Compound & Symmetry & Case & Method & Conduction band minimum below the vacuum level [eV] & experimental value \\
\hline
zinc-blende gallium mononitride & - & (110) face, 9.5 Å film & PBEsol+D3 & 4.07 & GaN (P63mc): electron affinity = 4.1 eV (n-type) \\
As2S3 & - & sheet & DFT (PBEsol) & 3.77 & - \\
zinc-blende mercury(II) selenide & - & (110) face, 10.9 Å film & rSCAN & 4.98 & - \\
alpha-cristobalite SiO2 & P41212 & (001) surface, 8.8 Å film & DFT (PBEsol) & 4.57 & SiO2 (phase not stated): electron affinity = 0.9 eV \\
wurtzite aluminium antimonide & - & (11-20) face, 10.9 Å film & HSE06@PBE & 3.60 & AlSb (zincblende, F-43m): electron affinity = 3.64 eV (300 K) \\
SnO & Pmn21 & sheet, 1 layer & PBE0@PBE & 2.34 & SnO (P4/nmm): electron affinity = 3.8 eV (printed film about 4 nm thick, UPS) \\
SnPtSSe3 & #12 & ultrathin sheet, 2 layers & DFT (PBE) & 4.99 & - \\
Ag2CO3 & P21/m & (001) surface, 14.8 Å film & DFT (PBE) & 5.37 & - \\
zinc-blende cadmium monosulfide & - & (110) face, 4.2 Å film & PW91 & 3.83 & CdS (P63mc): electron affinity = 4.5 eV (n-type) \\
SnPbS2 & #123 & (110) face, 8.8 Å film & DFT (LDA) & 3.84 & - \\
Zn3S2Se & #156 & (11-20) face, 3.9 Å film & DFT (PBEsol) & 3.27 & - \\
zinc-blende Si0.5Ge0.5 & - & (110) face, 7.8 Å film, hydrogen-capped & DFT (r2SCAN) & 3.22 & - \\
α-LiGaO2 & R-3m & (11-20) surface, 5.8 Å film & DFT (LDA) & 3.66 & - \\
CSi2N4 & #11 & (010) face, 4.1 Å film & DFT (r2SCAN) & 4.58 & - \\
ZnSiO3 & C2/m & (001) surface, 11.0 Å film & DFT (PBEsol) & 4.78 & - \\
ordered In0.5Al0.5P & #31 & (100) face, 4.0 Å film & DFT (r2SCAN) & 3.61 & - \\